When CsAgHfF₆ (P312, no. 149) is calculated with vdW-DF-cx, the mean atomic volume is 21.6 Å3/atom.